Computed values

CdSi (Cmcm) was studied in vdW-DF-cx, where its V/N equals 21.8 Å³ per atom.
Within DFT (r2SCAN), RuFeO3 (Amm2) (remark: not the ground state; doubtful) is found to have a V/N of 12.1 Å³ per atom.
SnPt2SSe5 (P3m1) was studied in rVV10, where its D(E) averaged from about 0.2 eV below to about 0.2 eV above E_F equals 0.121 states/eV per atom, its G_Hill equals 23.46 GPa, its Hill Young's modulus E_H equals 60.31 GPa, its C11 equals 137.0 GPa, its C12 equals 46.78 GPa and its C13 equals 29.44 GPa.
Within r²SCAN+D3(BJ), Bi4SOSe2Cl4 (Cm) is found to have a shortest Bi nearest-neighbour distance of 2.195 Å and a largest Bi–ligand distance in the first coordination shell of 3.102 Å.
LaYTa2O8 (P2) was studied in SevenNet-0+D3(BJ) (machine-learned potential), where its G_Hill equals 59.26 GPa, its Hill Young's modulus E_H equals 154.7 GPa, its Poisson's ratio from the Hill-averaged bulk and shear moduli equals 0.305, its longitudinal sound speed in the polycrystalline material equals 5.289 km/s, its transverse elastic wave velocity in the polycrystal equals 2.800 km/s and its elastic Debye temperature θ_D equals 394.9 K.
Within DFT (r2SCAN), CaLi2 (Fd-3m) (on the lattice of CaAl2) is found to have a resistivity ρ at 300 K of 24.0 μΩ·cm.
Within hybrid DFT (HSE06), CaAuO2 (C2/m) is found to have an a-axis length of 6.844 Å, a unit cell dimension b of 9.577 Å, a unit-cell parameter c of 3.459 Å, a theoretical density of 7.883 g/cm^3, a mean nearest-neighbour distance of 2.125 Å and a β (conventional cell) of 90.23 °.
Ba3Zn2O5 (Immm) was studied in DFT-PBEsol, where its bulk modulus K equals 91 GPa.
K2BaTa2O7 (I4/mmm) was studied in DFT (LDA), where its directionally averaged hole effective mass (harmonic mean) equals 1.633 m₀.
Within hybrid DFT (HSE06), B4P3N (Imm2) is found to have a calculated band gap of 0.86 eV.
Within DFT-PBEsol, Li4AgI5 (R3m) is found to have a bulk modulus K of 18 GPa.
Mo2SiGe (Amm2) was studied in hybrid DFT (HSE06), where its calculated band gap equals 0.00 eV.
Within DFT (r2SCAN), MoSnS4 (I-4) (remark: doubtful: the gap is so narrow that the bands may be inverted) is found to have a directionally averaged hole effective mass (harmonic mean) of 0.293 m₀.
Within DFT (r2SCAN), LaInSi2 (P-3m1) ((11-20) in-plane biaxial strain of -4.5%) is found to have an out-of-plane strain ε_⊥ for the (11-20) orientation of 4.839 %.
Within hybrid DFT (HSE06), HfTaTi2N4 (Pmm2) (constrained to the HfZrTi2N4 lattice) is found to have a calculated band gap of 0.00 eV.
Within hybrid DFT (HSE06), beta1-trinickel silicide (+2% uniaxial deformation along [110]) is found to have a D(E) averaged from about 0.2 eV below to about 0.2 eV above E_F of 0.327 states/eV per atom, an average Fermi velocity of 2.024 10⁵ m/s, an E(ε) − E(0) of 3.487 meV atom⁻¹ and a σ (uniaxial, tension positive) of 5.331 GPa.
CdIn2SnAs4 (I-42m) was studied in HISS+SOC, where its average electron effective mass equals 0.04 m₀.
Mg2CaBN3 (P6_3/mmc) ((0001) in-plane biaxial strain of -0.5%) was studied in hybrid DFT (HSE06) (remark: without LO-TO splitting), where its highest-frequency Γ mode without LO–TO splitting equals 1832 cm⁻¹.
Within DFT-PBEsol, AuSbTe (C2/c) is found to have a wavenumber of the lowest-lying optical phonon at the Brillouin zone centre (negative if imaginary) of 35.33 cm⁻¹.
TlGaCl6 (R-3) was studied in DFT (r2SCAN), where its V/N equals 23.8 Å³ per atom.
Within DFT (LDA), Nb2MnRu (Fm-3m) (remark: doubtful) is found to have a D(E) averaged from about 0.2 eV below to about 0.2 eV above E_F of 0.982 states/eV per atom.
Within hybrid DFT (HSE06), Cu2In (I4/mmm) (remark: doubtful: it includes the strain energy of another functional's geometry) is found to have an energy relative to the Fd-3m phase of 9.13 meV atom⁻¹.
HfPdAgAl (F-43m) was studied in hybrid DFT (HSE06), where its C44 equals 56.71 GPa and its Poisson's ratio from the Hill-averaged bulk and shear moduli equals 0.402.
Within DFT (r2SCAN), Nb6Pt3CuNi2 (C2/m) is found to have a calculated band gap of 0.00 eV.
Within DFT (LDA), Cs3Nb2BiO9 (P-3m1) is found to have a calculated smallest direct gap of 0.533 eV.
Within PET-OMat-S (machine-learned potential), Zr2TaC3 (P-3m1) (remark: without LO-TO splitting) is found to have a highest-frequency Γ mode without LO–TO splitting of 630 cm⁻¹.
Within PET-OMat-S (machine-learned potential), Mg2NiCu3 (R-3m) is found to have a wavenumber of the lowest-lying optical phonon at the Brillouin zone centre (negative if imaginary) of 98.42 cm⁻¹.
Mn2Mo (I4/mmm) was studied in DFT (r2SCAN) (remark: doubtful), where its wavenumber of the lowest-lying optical phonon at the Brillouin zone centre (negative if imaginary) equals 172.1 cm⁻¹.
Sc3Al (Pm-3m) was studied in TPSS, where its formation enthalpy equals -0.25 eV/atom.
CaTiO3 (calcium titanium trioxide) (R-3) (constrained to the CaZrO3 lattice) was studied in PBE0+SOC, where its calculated smallest direct gap equals 5.871 eV. As measured, unstrained CaTiO3 (orthorhombic perovskite, Pnma) has a smallest direct gap of 3.5 eV (Gamma-Gamma, approximate).
H4PbNCl3 (R3) (at 4 GPa) was studied in MS0, where its calculated smallest direct gap equals 2.898 eV.
Pd2AgZn (Fm-3m) (at 12 GPa) was studied in hybrid DFT (HSE06), where its calculated band gap equals 0.00 eV.